First-principles data

DFT-r2SCAN gives the (010) facet of orthorhombic Li2 O5 Si2 (space group Ccc2, No. 37) an ionization energy of 6.61 eV.

HSE06, with r2SCAN's spin-orbit correction gives trigonal Ca1 S2 Sn2 (space group P-3m1, No. 164) (wavelength: 980, thickness: 1500, diameter: 20, bias: 2, gap: HSE06, bands: hse06) a calculated band gap in the photodiode of 0.73 eV.

r2SCAN+rVV10 gives tetragonal Cl1 F2 Ge1 (space group I4/mcm, No. 140) a plasma frequency along a of 2.73 eV, a plasma frequency along b of 2.73 eV, a plasma frequency along c of 6.15 eV and a highest plasma frequency of any direction of 6.15 eV.

r2SCAN+rVV10 gives orthorhombic Se2 Te1 Zr1 (space group Pnma, No. 62) a shear modulus of 24 GPa and a Young's modulus of 58 GPa.

G0W0 from r2SCAN (with r2SCAN's spin-orbit coupling added) predicts that Na4CaBi2 (space group P21/m) has a calculated least direct gap by G0W0 with spin-orbit coupling of 0.58 eV and a calculated excess of the least direct gap over the band gap by G0W0 with spin-orbit coupling of 0.00 eV.

DFT-r2SCAN predicts that ScSbO4 (space group P2/c) has an electronic permittivity by r2SCAN of 4.18.

DFT-HSE06 gives YCo3O6 (space group C2/m) a calculated least direct gap of 4.26 eV.

DFT-r2SCAN gives hexagonal Mo1 N3 Re4 (space group P-6m2, No. 187) a formation energy of -0.14 eV/atom.

DFT-r2SCAN gives the (0001) facet of trigonal O6 Ru2 Sr1 (space group P-31m, No. 162) a surface energy of 0.87 J/m2.

DFT-HSE06 gives zinc-blende GaN (space group F-43m) a calculated least direct gap of 3.00 eV. As measured, GaN (F-43m) has a band gap of 3.27 eV (zinc-blende, approximate value).

Boltzmann equation in r2SCAN+U gives Ni2Al2Ge2O9 (space group P-3c1) (temperature: 300) (remark: without scattering by spins) a mean lattice thermal conductivity at 300 K by the Boltzmann equation in r2SCAN+U of 16.28 W/(m K), a lattice thermal conductivity in r2SCAN+U at 300 K in the worst direction of 14.9 W/(m K) and a ratio of the best direction's lattice thermal conductivity to the worst's at 300 K by the Boltzmann equation in r2SCAN+U of 1.29.

r2SCAN+U gives monoclinic Cs2 Cu1 O4 V1 (space group C2/m, No. 12) a density of 4.10 g/cm³ and an energy above competing phases of 22 meV/atom.

DFT-r2SCAN gives orthorhombic Ir1 Y1 (space group Cmcm, No. 63) a root-mean-square Fermi velocity of 3.86 10⁵ m/s, a plasma frequency along a of 1.53 eV, a plasma frequency along b of 1.69 eV and a plasma frequency along c of 2.70 eV.

r2SCAN+rVV10 gives cubic Cl1 Mo1 S1 (space group F-43m, No. 216) a net magnetic moment of 0.00 μB/atom.

r2SCAN+DMFT at 600 K with a fixed double counting gives Fe3Pt7 (space group C2/m) a daylight transmittance of a metal's 10 nm film by DMFT of 17 %, a paramagnet's gap in DMFT's optics of 0.0 eV, a weight of the conductivity under 0.5 eV by DMFT, as a share of the bands' of 56 %, an absorption coefficient at 5000 nm by DMFT of 36.6 per μm, a reflectance at 5000 nm by DMFT of 87 % and a solar absorptance of a flat surface by DMFT of 27 %.

DFT-r2SCAN predicts that hexagonal Be1 Si3 Y2 (space group P6/mmm, No. 191) has a volume of 18.0 Å³/atom.